DFT results

- isolated neutral Nb–Rh atom pair, zero of energy at infinitely separated atoms, lowest electronic state obtained: scalar-relativistic r2SCAN (remark: not checked against measurements) interaction energy (1.3 Å apart) 37.00 eV, interaction energy (1.4 Å apart) 20.03 eV, interaction energy (1.5 Å apart) 9.587 eV, interaction energy (1.6 Å apart) 3.254 eV, interaction energy (1.8 Å apart) -2.557 eV, interaction energy (2 Å apart) -4.020 eV
- isolated neutral Li–Mn atom pair, zero of energy at infinitely separated atoms, lowest electronic state obtained: scalar-relativistic PBE0 (remark: not checked against measurements) interaction energy (0.07 Å apart) 9427.4 eV, interaction energy (0.1 Å apart) 5561.3 eV, interaction energy (0.125 Å apart) 3912.7 eV, interaction energy (0.15 Å apart) 2891.9 eV, interaction energy (0.2 Å apart) 1714.1 eV, interaction energy (0.25 Å apart) 1076.4 eV
- isolated neutral S–Ta atom pair, zero of energy at infinitely separated atoms, lowest electronic state obtained: scalar-relativistic MP2 (remark: not checked against measurements; lacks spin-orbit coupling, which matters here) interaction energy (0.9 Å apart) 196.1 eV, interaction energy (1 Å apart) 122.4 eV, interaction energy (1.2 Å apart) 48.69 eV, interaction energy (1.3 Å apart) 30.29 eV, interaction energy (1.4 Å apart) 16.78 eV, interaction energy (1.5 Å apart) 7.955 eV
- isolated neutral Ar–Tl atom pair, zero of energy at infinitely separated atoms, lowest electronic state obtained: scalar-relativistic Hartree-Fock (remark: not checked against measurements) interaction energy (0.3 Å apart) 8457.9 eV, interaction energy (0.35 Å apart) 5712.0 eV, interaction energy (0.4 Å apart) 3968.7 eV, interaction energy (0.45 Å apart) 2823.3 eV, interaction energy (0.5 Å apart) 2060.9 eV, interaction energy (0.6 Å apart) 1176.5 eV
- isolated neutral Ge–Rb atom pair, zero of energy at infinitely separated atoms, lowest electronic state obtained: scalar-relativistic r2SCAN (remark: not checked against measurements) interaction energy (1.3 Å apart) 44.84 eV, interaction energy (1.4 Å apart) 30.63 eV, interaction energy (1.5 Å apart) 21.02 eV, interaction energy (1.6 Å apart) 14.48 eV, interaction energy (1.8 Å apart) 6.916 eV, interaction energy (2 Å apart) 3.226 eV
- an isolated pair of neutral O atoms, lowest electronic state found, relative to the separate atoms: scalar-relativistic Hartree-Fock (remark: not checked against measurements) interaction energy (0.3 Å apart) 689.4 eV, interaction energy (0.35 Å apart) 481.7 eV, interaction energy (0.4 Å apart) 336.5 eV, interaction energy (0.45 Å apart) 235.1 eV, interaction energy (0.5 Å apart) 164.7 eV, interaction energy (0.6 Å apart) 81.53 eV
- isolated neutral Na–Hg atom pair, zero of energy at infinitely separated atoms, lowest electronic state obtained: scalar-relativistic MP2 (remark: not checked against measurements) interaction energy (0.5 Å apart) 1336.6 eV, interaction energy (0.6 Å apart) 747.0 eV, interaction energy (0.7 Å apart) 442.6 eV, interaction energy (0.9 Å apart) 176.5 eV, interaction energy (1 Å apart) 115.7 eV, interaction energy (1.1 Å apart) 76.51 eV
- isolated neutral Al–W atom pair, zero of energy at infinitely separated atoms, lowest electronic state obtained: scalar-relativistic PBE0 (remark: not checked against measurements) interaction energy (0.25 Å apart) 9066.8 eV, interaction energy (0.3 Å apart) 5755.2 eV, interaction energy (0.35 Å apart) 3844.2 eV, interaction energy (0.4 Å apart) 2674.5 eV, interaction energy (0.45 Å apart) 1909.7 eV, interaction energy (0.5 Å apart) 1383.0 eV
- isolated neutral Y–La atom pair, zero of energy at infinitely separated atoms, lowest electronic state obtained: scalar-relativistic LDA (remark: not checked against measurements) interaction energy (0.8 Å apart) 614.1 eV, interaction energy (0.9 Å apart) 392.6 eV, interaction energy (1 Å apart) 259.6 eV, interaction energy (1.1 Å apart) 174.2 eV, interaction energy (1.2 Å apart) 116.8 eV, interaction energy (1.3 Å apart) 78.85 eV
- isolated neutral Fe–Rb atom pair, zero of energy at infinitely separated atoms, lowest electronic state obtained: scalar-relativistic Hartree-Fock (remark: not checked against measurements) interaction energy (1.2 Å apart) 52.83 eV, interaction energy (1.3 Å apart) 37.07 eV, interaction energy (1.4 Å apart) 26.19 eV, interaction energy (1.5 Å apart) 18.91 eV, interaction energy (1.6 Å apart) 13.90 eV, interaction energy (1.8 Å apart) 8.117 eV
- isolated neutral Hf–Au atom pair, zero of energy at infinitely separated atoms, lowest electronic state obtained: scalar-relativistic PBE0 (remark: not checked against measurements; lacks spin-orbit coupling, which matters here) interaction energy (1.1 Å apart) 183.6 eV, interaction energy (1.2 Å apart) 115.0 eV, interaction energy (1.3 Å apart) 72.57 eV, interaction energy (1.4 Å apart) 45.81 eV, interaction energy (1.5 Å apart) 28.70 eV, interaction energy (1.6 Å apart) 17.66 eV
- isolated neutral Ca–Pt atom pair, zero of energy at infinitely separated atoms, lowest electronic state obtained: scalar-relativistic CCSD(T) (remark: not checked against measurements; lacks spin-orbit coupling, which matters here) interaction energy (1.6 Å apart) 6.120 eV, interaction energy (1.8 Å apart) 0.106 eV, interaction energy (2 Å apart) -2.304 eV
- isolated neutral Al–Y atom pair, zero of energy at infinitely separated atoms, lowest electronic state obtained: scalar-relativistic LDA (remark: not checked against measurements) interaction energy (0.2 Å apart) 9512.3 eV, interaction energy (0.25 Å apart) 5880.4 eV, interaction energy (0.3 Å apart) 3826.6 eV, interaction energy (0.35 Å apart) 2619.8 eV, interaction energy (0.4 Å apart) 1876.6 eV, interaction energy (0.45 Å apart) 1387.9 eV
- isolated neutral Na–Ca atom pair, zero of energy at infinitely separated atoms, lowest electronic state obtained: scalar-relativistic ωB97M-V (remark: not checked against measurements) interaction energy (1.5 Å apart) 11.25 eV, interaction energy (1.6 Å apart) 8.297 eV, interaction energy (1.8 Å apart) 4.928 eV, interaction energy (2 Å apart) 3.246 eV, interaction energy (2.2 Å apart) 2.184 eV, interaction energy (2.4 Å apart) 1.327 eV
- isolated neutral Rb–Sb atom pair, zero of energy at infinitely separated atoms, lowest electronic state obtained: scalar-relativistic ωB97M-V (remark: not checked against measurements) interaction energy (2.2 Å apart) 2.831 eV, interaction energy (2.4 Å apart) 1.297 eV, interaction energy (2.6 Å apart) 0.133 eV, interaction energy (2.8 Å apart) -0.549 eV, interaction energy (3 Å apart) -1.003 eV
- isolated neutral Rb–Te atom pair, zero of energy at infinitely separated atoms, lowest electronic state obtained: scalar-relativistic ωB97M-V (remark: not checked against measurements) interaction energy (0.3 Å apart) 11242.2 eV, interaction energy (0.35 Å apart) 7704.3 eV, interaction energy (0.4 Å apart) 5336.5 eV, interaction energy (0.45 Å apart) 3787.9 eV, interaction energy (0.5 Å apart) 2784.2 eV, interaction energy (0.6 Å apart) 1617.6 eV